| Formula | System | Method | Remark | ΔE_B(Si 2p) w.r.t. perfect bulk (initial-state approx., 1 atom, 4.8 Å from defect center) [eV] | ΔE_B(Si 2p) w.r.t. perfect bulk (initial-state approx., 1 atom, 5.0 Å from defect center) [eV] | ΔE_B(Si 2p) w.r.t. perfect bulk (initial-state approx., 1 atom, 5.5 Å from defect center) [eV] |
|---|---|---|---|---|---|---|
| Si (silicon) | Te–C complex (Te_Si–C_i), in the q = +2 charge state | DFT-r2SCAN | such values missed their lab check; one k-point can split like atoms by about 0.3 eV; the frozen core may make Si's shifts 10 to 20% too large | 0.38 | 0.36 | 0.61 |